First-principles data

| Crystal | Space group | System | Theory | Remark | M_tot per cell [μ_B] | Maximum local spin moment [μ_B] |
|---|---|---|---|---|---|---|
| Na2HOBr | P21/m | neutral Na vacancy (4-fold site), 30-atom cell | optB88-vdW | doubtful: the moment doesn't fit the electron count, so bands are partly filled on this k-mesh | 0.660 | 0.201 |
| Ba2ZnO3 | C2/c | Y substituting for Ba (site 1 of 2), 1 in 8 | DD-r2SCANH | doubtful | 0.500 | 0.096 |
| rhombohedral Sn2BiTaO6 | R3 | Ga-on-Sn substitution (site 2 of 2), 1 out of 8 | rMS-RPBEl | - | 0.999 | 0.335 |
| tetragonal Cd3SnTe4 | I-42m | neutral vacancy on the Sn sublattice, supercell size: 32 atoms | r²SCAN | doubtful: the moment doesn't fit the electron count, so bands are partly filled on this k-mesh | 0.501 | 0.066 |
| rock salt gallium nitride | Fm-3m | Ca-on-Ga substitution, 1 out of 16 | PBEsol | doubtful | 0.404 | 0.027 |
| elpasolite-type K2LiFeF6 | - | neutral antisite Li on the Fe sublattice, supercell size: 40 atoms | LDA+U | - | 13 | 3.876 |
| tetragonal TiSiC2 | P-4m2 | neutral vacancy on the Si sublattice, supercell size: 32 atoms | MS-PBEl | doubtful: the moment doesn't fit the electron count, so bands are partly filled on this k-mesh | 2.666 | 0.230 |
| monoclinic molybdenum tetrabromide (MoBr4) | C2/m | Se-on-Br substitution (site 1 of 3), 1 out of 24 | r2SCAN+rVV10 | - | 5 | 0.814 |